Simulation summary

[r2SCAN] PdNi2Si2 [P4/mbm], neutral Ni vacancy, 30-atom cell, from the pure elements: defect formation energy = 1.0 eV
[r2SCAN] In2GaAl2N5 [I-4m2], neutral V(N) center (next to 2 Al and 2 In), 50-atom supercell, referenced to the pure elements: defect formation energy = 3.4 eV
[r²SCAN+SOC] Hf2Zr2TaSe10 [P-3m1], neutral Ta(Zr) center, 45-atom supercell, referenced to the pure elements (remark: doubtful: it includes the strain energy of another functional's geometry): defect formation energy = 2.1 eV
[rMS-RPBEl] Nb5Pt4Cu [P4/mmm], neutral Nb(Pt) center (site 1 of 2), 40-atom supercell, referenced to the pure elements (remark: doubtful: it includes the strain energy of another functional's geometry): defect formation energy = 2.4 eV